tetragonal Ir2CaBaSi2 (P4mm) / r2SCAN+rVV10 / reflectance at 450 nm: 34 % / reflectance at 550 nm: 43 % / reflectance at 633 nm: 48 % / reflectance at 650 nm: 49 %
KBe2H5 (C2) / r2SCAN meta-GGA / electron effective mass along the a axis: 0.42 m₀ / m_e*[010]: 0.73 m₀ / out-of-plane (⊥ ab) electron effective mass m*: 3.1 m₀
orthorhombic CrV6Si (Amm2) / r2SCAN meta-GGA / real part of the dielectric constant at a wavelength of 633 nm: -0.76 / Im(ε) at 633 nm: 25
trigonal Ag2CuPd3 (P-3m1) / r2SCAN meta-GGA / unscreened free-carrier plasma energy ħω_p: 6.34 eV / minimum unscreened ħω_p over polarizations: 5.75 eV / −Re(ε)/Im(ε) at a wavelength of 633 nm: 0.46 / solar energy absorption of an opaque layer: 33 % / visible light transmittance of a 10 nm film: 28 % / hyperbolic bandwidth: 0.00 eV
rhombohedral Ga2InYI6 (R3) / r2SCAN+rVV10 / theoretical minimum direct band gap: 2.33 eV / theoretical SOC-corrected band gap: 2.01 eV
Sr2PdO4 (Pbam) / r2SCAN meta-GGA / dE_g/dP: 7.2 meV/GPa / theoretical band gap volume deformation potential: -0.75 eV / theoretical logarithmic volume derivative of the minimum direct bandgap: -1.32 eV / B: 105 GPa
orthorhombic Co3La2 (Fdd2) / r2SCAN meta-GGA / saturation magnetisation μ_0M_s: 0.35 T / P(E_F): 40 %
tetragonal InAgBa2 (P4/mmm) / r2SCAN meta-GGA / unscreened free-carrier plasma energy ħω_p: 3.40 eV / minimum unscreened ħω_p over polarizations: 3.30 eV / lowest plasmon energy ħω_pl: 8.96 eV / −Re(ε)/Im(ε) at a wavelength of 633 nm: 0.33 / solar energy absorption of an opaque layer: 41 % / visible light transmittance of a 10 nm film: 43 %